Computed values

We ran CCSD(T)//ωB97X-D3(BJ) on gaseous Zn(NMe2) (name: (dimethylamido)zinc) (remark: not checked against measurements; the ion is at best metastable) and found that its adiabatic ionization energy is 7.38 eV.

When interstitial W in sellaite (MgF<sub>2</sub>) is calculated with r²SCAN with HSE06 band edges (remark: a lower state may be missing; a charge may not be stable; a further charge may be stable), the lowest stable charge is -2 e.

When an O atom (bonded to 3 In and 1 Ga at 1.91 to 2.25 Å) in indium gallium oxide (amorphous, 3 In per 1 Ga) (undefected host, quenched structure no. 8) is calculated with LAK on r²SCAN geometries (remark: such values missed their lab check; a learned potential made the glass), the quadrupole coupling C_Q of ¹⁷O is -2.34 MHz.

When ferroelectric Pca21-phase HfO<sub>2</sub> with uncompensated V_O (3.12% of O sites) (coherent with the polar phase's (111) plane at +2% biaxial strain, in its own energetically preferred orientation, Hf<sub>32</sub>O<sub>62</sub> simulation cell) is calculated with r²SCAN+rVV10, the mean Bader charge of Hf is 2.65 e and the mean Bader charge of O is -1.37 e.

When Hf<sub>i</sub> diffusion in θ-Al<sub>2</sub>O<sub>3</sub> (path: the lowest for long-range travel along one line, charge +2) is calculated with r2SCAN meta-GGA (remark: depends on the cell's size; a rival form or path lies close; not checked against measurements), the lowest principal value of the saddle's elastic dipole less the ground state's orientation average (positive if it expands the crystal) is -23.8 eV, the middle principal value of the saddle's elastic dipole less the ground state's orientation average (positive if it expands the crystal) is -14.3 eV and the highest principal value of the saddle's elastic dipole less the ground state's orientation average (positive if it expands the crystal) is 7.4 eV.

We ran HSE06-D3(BJ)//r²SCAN+rVV10 on a neutral As atom on C's site in diamond(110):H (1.07 nm² surface cell) (remark: r2SCAN+rVV10 missed its lab check; a carrier lies partly on the slab's underside; includes a rearrangement of the surface; its electronic state is in doubt) and found that its segregation energy from the fifth atomic layer to the top atomic layer (negative if favourable) is -3.72 eV.

We ran DD-RSH-CAM on interstitial Cu in argutite (GeO<sub>2</sub>) (remark: a lower state may be missing; this method missed its lab check on levels) and found that its zero phonon line (hole capture at charge +1) is 4.51 eV, its relaxation energy (hole capture at charge +1) is 1.85 eV, its mean phonon energy (hole capture at charge +1) is 62 meV, its classical barrier to nonradiative capture (hole capture at charge +1) is 0.95 eV, its emission peak if radiative (hole capture at charge +1) is 2.65 eV and its emission width at 300 K (hole capture at charge +1) is 0.88 eV.

We ran rev-vdW-DF2 on Al(C2H5)(EtCp) adsorbed on Al-terminated NiAl(100) (remark: an adsorbate's ring lies on the surface, and has nearly left its metal; some starts fell apart, so it may be short-lived) and found that its net Bader charge on the adsorbate is -2.29 e, its work function change on adsorption (one adsorbate per 1.49 nm²) is 0.10 eV and its highest harmonic wavenumber of the adsorbate is 2991 cm-1.

When a Ga atom (bonded to 4 O; to 5 O without the defect; 2.28 Å from the defect) at an O vacancy (charge 0; the missing O was bonded to 3 Ga; nearest metals Ga at 1.4 Å, Ga at 1.5 Å, Ga at 2.3 Å, Ga at 3.3 Å and Ga at 3.3 Å) in amorphous Ga<sub>2</sub>O<sub>3</sub> is calculated with LAK on r²SCAN geometries (remark: such values missed their lab check; a learned potential made the glass), the quadrupole coupling C_Q of ⁷¹Ga is -29.0 MHz.

When an ordered monolayer of the silanetriol C11H27NO3Si (O-H* + R-Si(OH)3 → O-Si(OH)2R* + H2O, R = 11-aminoundecyl) on fully OH-capped 4H-SiC(0001) surface, one OH per topmost Si (grafting density 3.49 molecules/nm², 2 per simulation cell) is calculated with r²SCAN+rVV10 on rev-vdW-DF2 geometries (remark: this kind of calculation missed its lab check; on the hexagonally stacked one of this polytype's two terraces; such changes were mostly too negative; the silanes aren't cross-linked; the uncoated slab has two close forms, which differ in work function), the change in work function on coating (the step in the vacuum level, with no band bending) is 0.32 eV.

When antipolar orthorhombic (Pbca) HfO2 with Ca on 3.12% of the cation sites and Mo on 3.12% of the cation sites (stress-free, one quasi-random Hf30CaMoO64 cell) is calculated with r²SCAN+rVV10, the effective coordination number of O is 3.4 and the mean bond length of O is 2.124 Å.

When Ti on Hf's site in HfSiO4 [I41/amd] (charge +1, spin 1/2, about C1 symmetry, nucleus: Ti with 7 O at 1.93 to 2.23 Å, part of the defect, 2.82 Å from the atom with the most spin) is calculated with HSE06 hybrid DFT (remark: transition-metal guests' couplings missed their lab check), the principal ⁴⁷Ti hyperfine value (smallest in size) is 0.90 MHz, the principal ⁴⁷Ti hyperfine value (middle in size) is 1.26 MHz, the principal ⁴⁷Ti hyperfine value (largest in size) is 1.37 MHz and the core-polarization part of the isotropic ⁴⁷Ti hyperfine coupling is -0.38 MHz.

When the etch step (*Ge)2(*GeI)GeI + H2O(g) → (*Ge)2(*GeI)Ge(OH) + HI(g) (H2O replacing I) on (100) germanium with a 2×1 dimer reconstruction and every dimer atom singly I-terminated (1.28 nm² surface cell) is calculated with r²SCAN+rVV10, the change in the cell's outward dipole (at the transition state, from the surface before the step) is -0.27 e Å, the Hirshfeld charge of the reacting Ge atom (at the transition state) is 0.16 e, the Hirshfeld charge of the reacting I atom (at the transition state) is -0.30 e, the Hirshfeld charge of the reacting O atom (at the transition state) is -0.18 e, the Hirshfeld charge of the reacting H atom (at the transition state) is 0.07 e and the change in the cell's outward dipole (after the step, with any gaseous product gone, from the surface before the step) is -0.01 e Å.

When an O vacancy with added NH (charge +6; 0.7 Å into the amorphous In3GaZn2O8 from the interface; nearest its centre are H at 1.2 Å, N at 1.2 Å and O at 1.3 Å) in a stack of a-HfO<sub>2</sub>/a-In<sub>3</sub>GaZn<sub>2</sub>O<sub>8</sub> stack is calculated with PBEsol on HSE06 geometries (remark: atoms' shifts narrowly missed their lab check; one small model of the interface; includes a wider rearrangement of the stack; atoms move off their sites; the passivant doesn't stay bonded at the defect; a lower structure may be missing), the initial-state O 1s binding-energy shift caused by the defect (one atom 1.3 Å from the defect's centre) is 3.60 eV, the initial-state O 1s binding-energy shift caused by the defect (one atom 1.6 Å from the defect's centre) is 3.63 eV, the initial-state O 1s binding-energy shift caused by the defect (one atom 2.0 Å from the defect's centre) is 1.97 eV, the initial-state O 1s binding-energy shift caused by the defect (one atom 2.1 Å from the defect's centre) is 0.71 eV, the initial-state Zn 2p binding-energy shift caused by the defect (one atom 2.6 Å from the defect's centre) is 1.12 eV and the initial-state In 3d binding-energy shift caused by the defect (one atom 2.8 Å from the defect's centre) is 0.98 eV.

When Zr on the Sc site in C-type Sc<sub>2</sub>O<sub>3</sub> (6-fold O-coordinated Sc site, mean distance 2.12 Å, total magnetic moment 0 μB for q = +1 and 1 μB for q = 0) is calculated with HISS + one-dimensional multiphonon theory with HSE06 coupling (remark: one charge is never the lowest (negative U); from an extrapolated curve; other routes probably dominate; such values missed their lab check badly, and real capture can be far faster), the direct multiphonon capture cross-section at 300 K (electron capture at charge +1) is 6.2e-15 cm².

We ran r2SCAN meta-GGA on Er on Al's site in alpha-AlF3 [R-3c] and found that its unpaired electrons outside 4f shells (charge +1) is 1 and its unpaired electrons outside 4f shells (charge 0) is 0.0.

We ran ωB97M-V/SMD//B3LYP-D4 with 12 explicit outer waters plus a DLPNO-CCSD(T) correction found without them on the aqueous half-reaction [TeO2F(OH)3]²⁻ + 2 H⁺ + 2 e⁻ ⇌ [TeO2F(OH)]²⁻ + 2 H2O (remark: the method's mean absolute error on like measurements is 0.08 V) and found that its standard reduction potential vs SHE is 1.03 V.

When the C self-interstitial paired with substitutional B in diamond (C) (charge 0, C1 but nearly Cs symmetry, local vibrational mode: the 2nd highest of 2, mainly a stretch of C-C) is calculated with r2SCAN meta-GGA, the share of the mode's kinetic energy (on a C 1.35 Å from the defect's C) is 0.50, the share of the mode's kinetic energy (on a C 1.25 Å from the defect's C) is 0.22, the share of the mode's kinetic energy (on the defect's C) is 0.21 and the angle of the motion from a ⟨110⟩ direction (for the defect's C) is 14 degrees.

We ran HSE06 hybrid DFT on Re on Ti's site in cubic SrTiO3 [Pm-3m] (remark: spin-orbit coupling matters here, and is left out; a less sure level; less sure for a partly filled d or f shell; the host's gap is unsure) and found that its transition level above valence band (+3/+2) is 2.05 eV and its transition level below conduction band (+3/+2) is 1.28 eV.

When Al replacing Sc at the coincidence-site interface joining the (111) face of Al<sub>3</sub>Sc to the N-terminated (000-1) face of wurtzite AlN (ground-state site, one antisite per 1.16 nm² of interface, 4:13 surface-cell match, rotation angle 13.9°, AlN under 3.2% and 3.2% in-plane strain) is calculated with r2SCAN meta-GGA (remark: an idealized interface, with no sites tried inside the AlN), the shortest Al-N distance from the antisite atom is 1.94 Å, the shortest Al-Al distance from the antisite atom is 2.55 Å and the Voronoi volume of the Al antisite atom is 18.0 Å³.

We ran PBEsol ΔSCF on r²SCAN+rVV10 geometries on a surface Ti atom (bonded to 8 Si, and to Cl and Si of the adsorbate; level with the adsorbate-free surface's top heavy atom; one of 2 alike) beside intact adsorbed SiCl2 on bare TiSi<sub>2</sub> (001) substrate (C54 phase) (coverage = 0.64/nm2) (remark: its lab check passed, but had no case like this; the thin slab distorts; the surface is metastable, as it has a lower form; at best metastable, as a reacted form is lower) and found that its core-level Ti 2p3/2 binding-energy shift (relative to the substrate's own line) is 0.46 eV.

When Cl<sub>i</sub> diffusion in TiB<sub>2</sub> [P6/mmm] (transport along [001], the axis of lowest mobility) is calculated with PBEsol + harmonic transition-state theory on rescaled r²SCAN geometries and vibrations (remark: not checked against measurements; the barrier for three-dimensional diffusion is at rougher settings; one hop wasn't confirmed by a DFT saddle, so a barrier may be higher; most of the impurity would be trapped at vacancies, so a measured diffusivity would be lower), the log10 of the diffusivity in m²/s (100 °C) is -36.7, the log10 of the diffusivity in m²/s (400 °C) is -23.1, the log10 of the diffusivity in m²/s (800 °C) is -16.7, the activation energy of diffusion (Arrhenius slope at 400 °C) is 2.27 eV and the log10 of the diffusion prefactor D0 in m²/s (400 °C) is -6.1.

We ran HSE06 hybrid DFT on C on the B site paired with Be on the B site in zinc-blende BN (lowest-energy configuration for each charge state) (remark: the pair may not be bound; a charge isn't stable at this strain; not checked against measurements) and found that its transition level above the valence band top at a hydrostatic volume change of -1.5% (0/-2) is 5.852 eV, its transition level above the valence band top at -2% biaxial strain in the (001) plane in the most favourable orientation (0/-2) is 5.798 eV and its transition level above the valence band top at +2% biaxial strain in the (001) plane in the most favourable orientation (0/-2) is 5.310 eV.

When Mn diffusion along the coherent interface of Cu(111) with two sheets of h-BN (1:1 lattice match, 0° rotation, strains of 0.7% and 0.7% in BN) is calculated with r²SCAN+rVV10 (remark: the same calculation in r2SCAN missed its lab check; an idealized interface), the migration barrier of the pair of substitutional Mn and a vacancy on Cu sites (along [-101]) is 0.69 eV, the migration barrier of the pair of substitutional Mn and a vacancy on Cu sites (along [1-21]) is 0.69 eV, the migration barrier of the Mn interstitial or interstitialcy (along [-101]) is 0.48 eV and the migration barrier of the Mn interstitial or interstitialcy (along [1-21]) is 0.48 eV.